Bi₂NbHf (P2₁/m) was studied in r²SCAN+D4, where its calculated bandgap equals 0.0 eV. In₃AgCs₂Te₆ (C2/c) was studied in r²SCAN+rVV10, where its calculated bandgap equals 1.5 eV.